Calculated properties

Task: estimate the mBEEF result for Sr2P2O5 (space group Immm).
Answer: E_f -2.11 eV per atom